Calculated properties

| Crystal | Case | Method | Remark | Result |
|---|---|---|---|---|
| monoclinic Ga2O3 | complex formed by interstitial lithium and nitrogen on the oxygen site, charge +1, spin 1/2, on the O site with 3 Ga at a mean 1.87 Å, about C1 symmetry, nucleus: O with 3 Ga at 1.81 to 1.94 Å, 2.94 Å from the atom with the most spin | r2SCAN on HSE06 geometries | - | ¹⁷O nuclear quadrupole coupling e²Qq/h 6.14 MHz; spin density integrated over the atom's Voronoi cell 0.028 electrons |
| gas-phase Nb(N(CH3)2)5 + CH3 -> Nb(CH3NCH2)(N(CH3)2)4 + CH4 | - | PW6B95-D3(BJ)//ωB97X-D3(BJ) | the same calculation in ωB97M-V missed its lab check on activation energies | ΔH‡ (298 K, doublet path, vs. separated reactants) 17.3 kJ/mol |
| Si-terminated NbSi2(10-12) with 15.6 Si per nm² preadsorbed plus adsorbed atomic N | A = 1.53 nm² | rev-vdW-DF2 | the surface itself rearranges; the layer rearranges into a lower form than its reference; the layer has a lower arrangement that the search missed; the layer is metastable | d(N_ads–Si_surf), shortest 1.74 angstrom |
| CrF3(01-12) at its fivefold site | reaction Cr* + 3 F* + 3 CH4(g) → Cr vacancy + Cr(CH3)3(g) + 3 HF(g) at a top Cr atom (originally bonded to 5 F), 1.27 nm² cell | HSE06-D3(BJ)//r2SCAN+rVV10 | r2SCAN+rVV10 missed its lab check on which materials etch; includes a rearrangement of the surface | overall reaction energy per removed atom 10.67 eV |